Computed values

At the DFT (r2SCAN) level, Ba3Lu2O6 (space group I4/mmm) shows a formation energy from the elements of -3.31 eV atom⁻¹. At the DFT (r2SCAN) level, UOsGa5 (space group P4/mmm) (under biaxial strain of +3% in the (100) plane) shows a magnetization M of 0.00 μB/atom. At the hybrid DFT (HSE06) level, Cu2BiInSe4 (space group I-42m) shows an average volume per atom of 26.6 Å^3/atom. According to DFT (PBEsol), a 2D sheet of Pt3S2Te2Se2 (under an in-plane biaxial strain of +1%) has a strain energy of 1.974 meV per atom and an average in-plane stress (tensile positive) of 0.907 N/m. At the DFT (PBEsol) level, IrCu4Ag (space group P3m1) ([11-20] axis strained uniaxially by +2%) (remark: doubtful: the average over energy may be far from the value at the Fermi level itself, and can even change the other way) shows a N(E) within ~0.2 eV of EF of 0.534 states/eV per atom. According to PET-MAD-S 1.6+D3(BJ) (machine-learned potential), LuAgMo2O8 (space group P-3m1) has a frequency of the lowest Γ-point optical mode (negative values denote imaginary frequencies) of -41.63 1/cm. According to MS-PBEl, YScAu2Sn2 (space group P3m1) has a formation energy from the elements of -0.91 eV atom⁻¹. At the hybrid DFT (HSE06) level, CaGeTe2 (space group R-3m) shows a calculated E_gap of 2.10 eV. According to DFT (PBEsol), La2Pt2SiGe3 (space group Amm2) ([001] axis strained uniaxially by +3%) (remark: doubtful) has a strain energy of 5.913 meV per atom. At the DFT (r2SCAN) level, Cs2CrF2I4 (space group I4/mmm) shows a crystal density of 4.179 g/cm^3, an average distance from each atom to its closest neighbor of 2.720 Å, a lattice parameter a of 7.687 Å, a length of lattice vector c of 11.61 Å and an avg. NN distance at the Cr site (2 neighbors) of 1.863 Å. According to DFT (r2SCAN), Ga3Al5N7As (space group R3m) has a formation energy from the elements of -0.99 eV atom⁻¹. According to DFT (r2SCAN), Mg2OS (space group I-42d) (remark: doubtful) has a hole effective mass (harmonic mean over directions) of 3.268 m0.